AlB<sub>2</sub>N<sub>2</sub>P [I-4m2, #119], +1.5% strain applied along the [001] axis
functional: r2SCAN
mean atomic volume: 9.4 Å³/atom

NbTaC2 [P4mm]
functional: PBEsol
mean atomic volume: 11.0 Å³/atom

ZnNiTi<sub>4</sub> [P4/mmm, #123]
functional: PBEsol
mean atomic volume: 14.9 Å³/atom

Ru<sub>2</sub>LaGe<sub>2</sub>N [Fmmm, #69]
functional: r2SCAN+rVV10+SOC
mean atomic volume: 17.2 Å³/atom

Ga<sub>2</sub>AlLa [P-3m1, #164]
functional: LDA
mean atomic volume: 22.2 Å³/atom

SnMg<sub>3</sub>SrN<sub>4</sub> [Cm, #8]
functional: rMS-RPBEl
mean atomic volume: 14.6 Å³/atom

B<sub>4</sub>P<sub>2</sub>AsSb [P-4m2, #115], -4.5% strain applied along the [001] axis
functional: PET-MAD-S 1.6 (machine-learned potential)
mean atomic volume: 13.3 Å³/atom

Ti2RhAl3 [P3m1]
functional: MS-PBEl
mean atomic volume: 16.1 Å³/atom